Simulation summary

gas-phase reaction Cu(dmp) → Cu + dmp, dmp: 3-dimethylaminopropyl; CCSD(T)//PBE0-D3(BJ) (remark: not checked against measurements; the program warned about an electronic state); bond dissociation enthalpy at 298 K: 277.3 kJ mol⁻¹
AlI3 adspecies on the Al termination of Ni2Al3(10-11); detailed balance with unit sticking on RPBE//rev-vdW-DF2 (remark: the same calculation in rev-vdW-DF2 missed its lab check on binding energies; some starts fell apart, so it may be short-lived); base-10 logarithm of the desorption rate constant in s⁻¹ at 200 °C: -3.0; base-10 logarithm of the desorption rate constant in s⁻¹ at 300 °C: 0.5; base-10 logarithm of the desorption rate constant in s⁻¹ at 400 °C: 2.9
amorphous In-Ga-O with In:Ga = 1:5, O atom (bonded to 1 In and 2 Ga; to 2 Ga without the defect; 2.88 Å from the defect) at interstitial H (charge -1; as H on metal; nearest metals In at 1.8 Å, Ga at 2.5 Å, Ga at 2.7 Å, Ga at 2.9 Å and Ga at 3.0 Å); DFT (r2SCAN) (remark: such values missed their lab check; a learned potential made the glass; usually not the lowest form at this charge; the sign means little, as η is near 1); NQCC C_Q for ¹⁷O: -4.11 MHz; η (EFG): 0.93
beta-Ga2O3 (C2/m), Cl on O's site next to Zn on Ga's site, charge +1, spin 1/2, on the Ga site with 4 O at a mean 1.84 Å and the O site with 3 Ga at a mean 1.91 Å, about C1 symmetry, nucleus: O with 2 Ga at 1.90 to 2.01 Å and 1 Zn at 1.93 Å, with the most spin; r²SCAN on HSE06 geometries; oxygen-17 quadrupole coupling constant (QCC): -6.35 MHz; Voronoi spin population of the atom: 0.560 electrons
bare GaN(10-10), ordered monolayer of the phosphonic acid C7H9O3P (R-PO(OH)2 → RPO3H* + H*, R = benzyl, H* on a surface anion), 2.43 molecules per nm², 2 per cell; BEEF-vdW on rev-vdW-DF2 geometries (remark: not checked against measurements; protons moved, so the layer isn't quite the equation's product); ΔE_rxn per molecule (vs uncoated surface + gas, negative if favourable): -5.14 eV
a Ga dangling bond (backed by two As and one O) with added OH near the interface of Al2O3 on Ga-terminated GaAs(001), 0.5 Å into the GaAs from interface 2, the lower cation-terminated (001) face of GaAs against Al2O3; hybrid DFT (HSE06) (remark: one site in one model; the site was built around H, so may be tight; a lower structure may be missing; not checked against measurements); passivation energy relative to molecular O2 and H2, EF at GaAs mid-gap, negative when exothermic: -3.54 eV; energy of passivation by H2O with release of 1/2 H2 (exothermic if negative), Fermi level at mid-gap of GaAs: -0.93 eV
wurtzite aluminum nitride, substitutional technetium impurity at the aluminum site (Tc_Al), net spin 0 μB at charge 0 and 1 μB at charge -1, in a metastable form at charge -1; DD-r²SCAN (remark: a lower electronic state was found); ΔQ (0/-1): 1.02 amu^½ Å; maximum atomic displacement between charge states 0 and -1: 0.14 angstrom
bare (111)-oriented aluminum surface, Co atom (in C11H10Co2O5; bonded to 5 C, and to Al of the surface) of the adsorbed product of the step CCTBA → CO* + C11H10Co2O5* (CCTBA dissociates at its Co-C bond), coverage 0.91 per nm²; PBEsol ΔSCF on r²SCAN+rVV10 geometries (remark: its lab check passed, but had no case like this; its calibration, in a metal, may not carry over; the product may have lower forms; less sure for a transition metal in a compound); Co 2p3/2 binding energy (referenced to the Fermi level, calibrated to one measured line): 780.42 eV
1L WS2 covered by amorphous HfO2, Hf atom (bonded to 5 O at 1.97 to 2.11 Å; 3.2 Å from the defect's centre; 2.1 Å into the amorphous HfO2 from the interface) at an O dangling bond (backed by one Hf) (charge +1; 2.5 Å into the amorphous HfO2 from the interface) in a stack; HSE06 on HSE06+D3(BJ) geometries (remark: one small model of the interface; atoms move off their sites); ground-state IAO charge of Hf: 1.58 e
alpha-Al2O3 (R-3c), As on O's site, net spin 1 μB at charge +2 and 0 μB at charge +1; hybrid DFT (HSE06) (remark: one charge is never the lowest (negative U); such values missed their lab check); PL band width W(0 K) for electron capture by the +2 state: 0.70 eV; photoluminescence linewidth at 0 K for recombination of a valence-band hole with the defect in charge state +1: 0.64 eV
tungstenite (tungsten disulfide) (P63/mmc), substitutional chlorine impurity at the sulfur site (Cl_S), net spin 0 μB at charge +1 and 1 μB at charge 0; DFT (r2SCAN) (remark: from an extrapolated curve; such barriers missed their lab check, and real ones can be far lower); electron capture barrier Eb (classical, CCD, initial charge state q = +1): 0.04 eV
reaction SiH3CH3* → CH3* + SiH3* on the Co/Si termination of CoSi(100) precovered by Cp at 1.9 per nm², 1.56 nm² cell; RPBE//rev-vdW-DF2 (remark: the clean surface was searched harder than the layer; the clean surface's cell may differ in width; the clean surface's value is doubtful); transition-state destabilisation relative to the clean surface, both energies referenced to the gas (positive = less stable): 0.29 eV